| formula | symmetry | system | theory | remark | result |
|---|---|---|---|---|---|
| rock-salt TaC | Fm3̄m | -2.4% biaxial strain in the (111) plane | DFT (PBEsol) | - | density of states within about 0.2 eV of the Fermi level 0.295 states/eV per atom; mean Fermi velocity 9.901 10⁵ m/s; energy relative to the unstrained cell 27.35 meV/atom; mean in-plane stress, positive in tension -17.21 GPa |
| Zr₆N | P3̄1m | - | DFT (r2SCAN) | - | density of states within about 0.2 eV of the Fermi level 0.770 states/eV per atom |
| RhNiAgIn3 | Amm2 | +2% biaxial strain in the (001) plane | WC | - | density of states within about 0.2 eV of the Fermi level 0.467 states/eV per atom |
| Ir₇Mo | P6̄m2 | on the lattice of MoCo7 | HSE12s | doubtful: a control may not isolate what it is meant to, or may not be quite as described | density of states within about 0.2 eV of the Fermi level 0.668 states/eV per atom |
| PdSr₃Ca | I4mm | - | r2SCAN+SOC | - | density of states within about 0.2 eV of the Fermi level 0.730 states/eV per atom |
| Sn₂In₂Au₅ | P3̄m1 | at 2 GPa | PBEsol+D3(BJ) | doubtful | density of states within about 0.2 eV of the Fermi level 0.296 states/eV per atom |
| Au₆LaSi₂ | P4/mmm | - | DFT (r2SCAN) | - | density of states within about 0.2 eV of the Fermi level 0.367 states/eV per atom |
| Fe2Co | P-3m1 | -2.4% biaxial strain in the (0001) plane | HSE12s | - | density of states within about 0.2 eV of the Fermi level 0.340 states/eV per atom; spin polarisation near the Fermi level -46.99 %; largest spin moment on one atom 3.145 μB |
| Ag₅ZrMg₄ | P4/mmm | +0.5% biaxial strain in the (110) plane | DFT-LDA | - | density of states within about 0.2 eV of the Fermi level 0.485 states/eV per atom |
| Hf₃SSeTe₄ | P3m1 | at 8 GPa | DFT-LDA | - | density of states within about 0.2 eV of the Fermi level 0.300 states/eV per atom |
| MoB3 | R-3m | - | DFT-LDA | - | density of states within about 0.2 eV of the Fermi level 0.112 states/eV per atom |
| ZnTi₂N | Cmcm | - | BEEF-vdW | - | density of states within about 0.2 eV of the Fermi level 0.590 states/eV per atom |